Within DFT-r2SCAN, a Zn atom (bonded to 4 O; 3.03 Å from the defect) at interstitial H (charge +1; as a hydroxyl; nearest metals In at 2.5 Å, In at 2.6 Å, Ga at 2.6 Å, Zn at 2.7 Å and In at 2.7 Å) in amorphous 2:1:3 indium-gallium-zinc oxide (remark: such values missed their lab check; a learned potential made the glass) is found to have a ⁶⁷Zn quadrupole coupling C_Q (eQV_zz/h) of 19.9 MHz and an asymmetry parameter of the nuclear quadrupole interaction of 0.52.
A Zn atom (neighbours O at 1.96, 1.97 and 2.15 Å; H at 1.65 Å; nearest metal Zn at 2.80 Å; 1.65 Å from the defect) at an O vacancy holding one H (charge -1; as H on metal; the missing O was bonded to 4 Zn; nearest metals Zn at 1.6 Å, Zn at 1.8 Å, Zn at 2.1 Å, Zn at 2.3 Å and Zn at 3.1 Å) in amorphous Ga-Zn-O with Ga:Zn = 1:5 was studied in DFT-r2SCAN (remark: such values missed their lab check; a learned potential made the glass; it may ionize in a larger cell; metals trap two of the electrons, and in HSE06 such forms are almost never as stable as charge +1), where its ⁶⁷Zn quadrupole coupling C_Q (eQV_zz/h) equals 24.7 MHz and its asymmetry parameter of the nuclear quadrupole interaction equals 0.75.
A Zn atom (bonded to 4 O; 2.37 Å from the defect) at interstitial H (charge -1; as a hydroxyl; nearest metals Zn at 2.4 Å, In at 2.5 Å, Zn at 2.6 Å, In at 2.7 Å and Zn at 2.7 Å) in amorphous In-Zn-O with In:Zn = 1:2 was studied in DFT-r2SCAN (remark: such values missed their lab check; a learned potential made the glass; it may ionize in a larger cell; metals trap two of the electrons, and in HSE06 such forms are almost never as stable as charge +1), where its ⁶⁷Zn quadrupole coupling C_Q (eQV_zz/h) equals -12.1 MHz and its asymmetry parameter of the nuclear quadrupole interaction equals 0.50.
A Zn atom (bonded to 4 O; 3.96 Å from the defect) at an O vacancy (charge 0; the missing O was bonded to 4 Zn; nearest metals Zn at 1.7 Å, Zn at 1.7 Å, Zn at 1.8 Å, Zn at 2.4 Å and Zn at 3.2 Å) in amorphous In-Zn oxide (In:Zn = 1:5) was studied in LAK on r2SCAN geometries (remark: such values missed their lab check; a learned potential made the glass), where its ⁶⁷Zn quadrupole coupling C_Q (eQV_zz/h) equals 12.1 MHz.
A Zn atom (bonded to 5 O; 3.21 Å from the defect) at an O vacancy (charge 0; the missing O was bonded to 1 Ga and 3 Zn; nearest metals Zn at 1.5 Å, Ga at 2.2 Å, Zn at 2.4 Å, Zn at 2.6 Å and Ga at 3.1 Å) in amorphous 1:3:6 indium-gallium-zinc oxide was studied in HSE06 on r2SCAN geometries (remark: such values missed their lab check; a learned potential made the glass; it may ionize in a larger cell), where its ⁶⁷Zn quadrupole coupling C_Q (eQV_zz/h) equals 13.4 MHz.
Within DFT-r2SCAN, a Zn atom (bonded to 4 O; to 5 O without the defect; 3.68 Å from the defect) at interstitial H (charge +1; as a hydroxyl; nearest metals Zn at 2.3 Å, Zn at 2.5 Å, Ga at 2.6 Å, Zn at 2.8 Å and Zn at 2.9 Å) in amorphous Ga-Zn-O with Ga:Zn = 1:2 (remark: such values missed their lab check; a learned potential made the glass) is found to have a ⁶⁷Zn quadrupole coupling C_Q (eQV_zz/h) of 15.4 MHz and an asymmetry parameter of the nuclear quadrupole interaction of 0.71.
A Zn atom (bonded to 5 O at 1.95 to 2.30 Å) in amorphous Ga-Zn-O with Ga:Zn = 1:1 (pristine structure from quench run 4) was studied in HSE06 on r2SCAN geometries (remark: such values missed their lab check; a learned potential made the glass), where its ⁶⁷Zn quadrupole coupling C_Q (eQV_zz/h) equals 32.0 MHz.